Computed values

* a-InGaZnO (In:Ga:Zn = 4:1:1), O atom (bonded to 3 In and 1 Zn; 2.44 Å from the defect) at an O vacancy (charge +2; the missing O was bonded to 3 In and 1 Zn; nearest metals In at 2.4 Å, In at 2.6 Å, Zn at 2.6 Å, In at 2.7 Å and In at 3.3 Å): LAK on r²SCAN geometries (remark: such values missed their lab check; a learned potential made the glass) quadrupole coupling C_Q of ¹⁷O 2.21 MHz
* amorphous gallium zinc oxide with an atomic Ga:Zn ratio of 1:1, O atom (bonded to 1 Ga and 3 Zn; 2.87 Å from the defect) at an O vacancy holding one H (charge -1; as H on metal; the missing O was bonded to 2 Ga and 1 Zn; nearest metals Ga at 1.9 Å, Zn at 1.9 Å, Ga at 2.4 Å, Zn at 3.2 Å and Ga at 3.3 Å): HSE06 on r²SCAN geometries (remark: such values missed their lab check; a learned potential made the glass; metals trap two of the electrons, and in HSE06 such forms are almost never as stable as charge +1) quadrupole coupling C_Q of ¹⁷O 3.33 MHz
* Ga2O3 with an amorphous structure, O atom (bonded to 3 Ga; 3.75 Å from the defect) at interstitial H (charge -1; as a hydroxyl; nearest metals Ga at 2.0 Å, Ga at 2.5 Å, Ga at 2.5 Å, Ga at 3.1 Å and Ga at 3.7 Å): LAK on r²SCAN geometries (remark: such values missed their lab check; a learned potential made the glass; metals trap two of the electrons, and in HSE06 such forms are almost never as stable as charge +1) quadrupole coupling C_Q of ¹⁷O 5.69 MHz
* a-InGaZnO (In:Ga:Zn = 2:1:2), O atom (bonded to 2 In, 1 Ga and 1 Zn; 3.31 Å from the defect) at an O vacancy holding one H (charge +1; as H on metal; the missing O was bonded to 2 In and 2 Zn; nearest metals In at 2.1 Å, In at 2.3 Å, Zn at 2.5 Å, Zn at 3.1 Å and In at 3.7 Å): r2SCAN (remark: such values missed their lab check; a learned potential made the glass) quadrupole coupling C_Q of ¹⁷O -1.45 MHz, field-gradient asymmetry η 0.73
* a-InGaZnO (In:Ga:Zn = 1:4:1), O atom (bonded to 2 Ga and 2 Zn at 1.95 to 2.02 Å), undefected host, quenched structure no. 2: HSE06 on r²SCAN geometries (remark: such values missed their lab check; a learned potential made the glass) quadrupole coupling C_Q of ¹⁷O 3.15 MHz
* a-InGaZnO (In:Ga:Zn = 10:1:1), O atom (bonded to 3 In and 1 Zn; 2.80 Å from the defect) at interstitial H (charge +1; as a hydroxyl; nearest metals Zn at 2.2 Å, In at 2.6 Å, In at 2.7 Å, In at 2.8 Å and In at 2.9 Å): LAK on r²SCAN geometries (remark: such values missed their lab check; a learned potential made the glass) quadrupole coupling C_Q of ¹⁷O -2.23 MHz
* a-InGaZnO (In:Ga:Zn = 2:3:1), O atom (bonded to 2 In and 2 Zn at 1.97 to 2.09 Å), undefected host, quenched structure no. 1: LAK on r²SCAN geometries (remark: such values missed their lab check; a learned potential made the glass) quadrupole coupling C_Q of ¹⁷O 2.44 MHz
* low-density a-InGaZnO4 (ρ = 4.75 g/cm³), O atom (bonded to 2 In and 1 Ga; to 1 In, 1 Ga and 1 Zn without the defect; 2.96 Å from the defect) at interstitial H (charge -1; as H on metal; nearest metals Ga at 1.5 Å and In at 3.3 Å): LAK on r²SCAN geometries (remark: such values missed their lab check; a learned potential made the glass; usually not the lowest form at this charge) quadrupole coupling C_Q of ¹⁷O 3.29 MHz
* amorphous In-Ga oxide (In:Ga = 1:2), O atom (bonded to 1 In and 2 Ga; 3.30 Å from the defect) at an O vacancy (charge +2; the missing O was bonded to 4 Ga; nearest metals Ga at 2.1 Å, Ga at 2.1 Å, Ga at 2.1 Å, Ga at 2.2 Å and Ga at 3.3 Å): LAK on r²SCAN geometries (remark: such values missed their lab check; a learned potential made the glass) quadrupole coupling C_Q of ¹⁷O 5.45 MHz
* a-InGaZnO (In:Ga:Zn = 5:1:6), O atom (bonded to 1 In, 1 Ga and 1 Zn; 3.48 Å from the defect) at interstitial H (charge +1; as a hydroxyl; nearest metals Zn at 2.5 Å, Zn at 2.6 Å, In at 2.7 Å, In at 3.0 Å and Zn at 3.3 Å): HSE06 on r²SCAN geometries (remark: such values missed their lab check; a learned potential made the glass) quadrupole coupling C_Q of ¹⁷O 3.85 MHz
* a-InGaZnO (In:Ga:Zn = 2:2:1), O atom (bonded to 2 In, 1 Ga and 2 Zn at 1.97 to 2.60 Å), undefected host, quenched structure no. 3: r2SCAN (remark: such values missed their lab check; a learned potential made the glass) quadrupole coupling C_Q of ¹⁷O -2.44 MHz, field-gradient asymmetry η 0.77
* amorphous gallium zinc oxide with an atomic Ga:Zn ratio of 5:1, O atom (bonded to 4 Ga at 1.89 to 2.11 Å), undefected host, quenched structure no. 2: r2SCAN (remark: such values missed their lab check; a learned potential made the glass) quadrupole coupling C_Q of ¹⁷O 2.76 MHz, field-gradient asymmetry η 0.51
* amorphous In-Zn oxide (In:Zn = 1:3), O atom (bonded to 1 In and 3 Zn at 1.96 to 2.32 Å), defect-free, quenched sample 3: r²SCAN with semicore states (remark: such values missed their lab check; a learned potential made the glass) quadrupole coupling C_Q of ¹⁷O -2.50 MHz
* amorphous In-Zn oxide (In:Zn = 1:1), O atom (bonded to 2 In and 2 Zn; 3.06 Å from the defect) at an O vacancy (charge 0; the missing O was bonded to 3 In; nearest metals In at 1.8 Å, In at 1.9 Å, In at 2.7 Å, Zn at 3.0 Å and Zn at 3.3 Å): HSE06 on r²SCAN geometries (remark: such values missed their lab check; a learned potential made the glass) quadrupole coupling C_Q of ¹⁷O 3.11 MHz
* a-InGaZnO (In:Ga:Zn = 3:1:2), O atom (bonded to 2 In and 2 Zn; 3.14 Å from the defect) at interstitial H (charge +1; as a hydroxyl; nearest metals In at 2.4 Å, In at 2.6 Å, In at 2.8 Å, In at 2.9 Å and In at 3.4 Å): HSE06 on r²SCAN geometries (remark: such values missed their lab check; a learned potential made the glass) quadrupole coupling C_Q of ¹⁷O -2.74 MHz
* amorphous indium gallium oxide with an atomic In:Ga ratio of 2:1, O atom (bonded to 1 In and 2 Ga; 2.49 Å from the defect) at an O vacancy holding two H (charge 0; as two H on metals; the missing O was bonded to 3 In and 1 Ga; nearest metals Ga at 1.9 Å, In at 2.2 Å, In at 2.3 Å, In at 2.5 Å and In at 3.4 Å): HSE06 on r²SCAN geometries (remark: such values missed their lab check; a learned potential made the glass; the sign means little, as η is near 1) quadrupole coupling C_Q of ¹⁷O -3.87 MHz